Simulation summary

Within HSE06 on r²SCAN geometries, SiGe (F-43m) with S on 1.56% of the Ge sites (3.7×10²⁰ cm⁻³) (ordered alloy, periodic array of neutral dopants, at the undoped r2SCAN lattice, site symmetry -43m, no spin-orbit coupling) (remark: not checked against measurements; another form is close in energy, and other methods may prefer it; its carriers are neither clearly free nor bound) is found to have a doping-induced valence band edge shift (aligned at the host cores) of -0.045 eV, a spectral weight PKm(k) of the valence band edge state of 97 % and a projection of the VBM state onto S of 0.6 %. Within HSE06, a substitutional gallium impurity at the aluminum site complexed with a substitutional zinc impurity at the aluminum site in sapphire (Al2O3) (charge 0, spin 1/2, about C1 symmetry, nucleus: Ga with 6 O at 1.89 to 2.09 Å, part of the defect, 4.26 Å from the atom with the most spin) (remark: HSE06, which gave the structure, may spread the hole too far; the isotropic part lacks core polarization) is found to have a smallest-magnitude principal value of the ⁶⁹Ga hyperfine tensor of -9.68 MHz, a ⁶⁹Ga A-tensor eigenvalue of intermediate magnitude of -10.3 MHz and a ⁶⁹Ga principal hyperfine coupling constant (largest in magnitude) of -10.5 MHz. near-interface V_Ga, fully strained (pseudomorphic) Al0.5Ga0.5N on GaN(0001) (1.0 Å into the GaN from interface 1, the Ga face, (0001), of GaN against Al0.5Ga0.5N, at a site bonded to 4 N) was studied in r2SCAN (remark: one site in one model; the same calculation in HSE06 missed its lab check), where its effective Hubbard correlation energy U of the defect at charge -1 equals 0.42 eV and its effective Hubbard correlation energy U of the defect at charge -2 equals 0.41 eV. Al(C2H5)2Cl(ads) → Al(C2H5)2(ads) + Cl(ads) on Al/Cu-terminated θ-CuAl2(101) was studied in harmonic transition-state theory on rev-vdW-DF2 (remark: this method missed its lab check on barriers), where its decadic logarithm of the forward rate coefficient in s⁻¹ at 200 °C equals 11.3, its decadic logarithm of the forward rate coefficient in s⁻¹ at 300 °C equals 11.5, its decadic logarithm of the forward rate coefficient in s⁻¹ at 400 °C equals 11.7, its log10 of the reverse rate coefficient in s⁻¹ per surface site at 300 °C, for unit coverages of the reacting species equals 12.4 and its log10 of the fraction of gas-phase collisions with the surface that lead to reaction at 300 °C equals 0.0.